Calculated properties

Q: What does DFT (r2SCAN) give for ZrIrAl2 in Cmcm?
A: The density is 8.233 g/cc, the average distance from each atom to its closest neighbor is 2.571 Å, the lattice parameter along the a axis is 4.163 Å, the b is 9.722 Å, the cell length c is 6.725 Å and the mean bond length at the Al site for 12-fold coordination is 2.895 Å.

Task: estimate the DFT (r2SCAN) result for Zr3Pd2NiAl3 in P-62m.
Answer: density 6.768 g/cc, average distance from each atom to its closest neighbor 2.637 Å, lattice parameter along the a axis 7.082 Å, cell length c 3.537 Å and mean bond length at the Pd site for 9-fold coordination 2.779 Å

Experimentally, Ag (Fm-3m) has a density of 10.5 g/cm³ (bulk).
Task: estimate the DFT (r2SCAN) result for silver in Cmcm.
Answer: density 10.36 g/cc and mean bond length at the Ag site for 12-fold coordination 2.903 Å

Task: estimate the DFT (r2SCAN) result for MoWPt4 in P6/mmm.
Answer: density 19.07 g/cc, average distance from each atom to its closest neighbor 2.610 Å, mean bond length at the Mo site for 14-fold coordination 2.871 Å and mean bond length at the W site for 14-fold coordination 2.870 Å